{"formula": "TaMo6", "sg": "R-3m", "case": "ε_biax = -2% in the (0001) plane", "xc": "r2SCAN", "cell volume per atom [Å^3/atom]": 15.6}